DFT results

formula, space group, system, method, remark, result
MnWSi2(010) slab, Amm2, d_slab = 9.0 Å, DFT (PBE), doubtful, mean density of states in a window of roughly ±0.2 eV centred on E_F 1.013 states/eV per atom
ordered In0.5Ga0.5Se, R3m, "antimony on the selenium site (Sb_Se) (next to 3 In), 12.5% Sb substitution", PBE+D3(BJ), doubtful, total magnetization of the cell 0.343 Bohr magnetons; maximum site-projected spin moment 0.076 Bohr magnetons